[PBEsol] Al2NP (#166): volume = 12 Å^3/atom
[PBEsol] iron cobalt boride (FeCoB2) (#26): volume = 8 Å^3/atom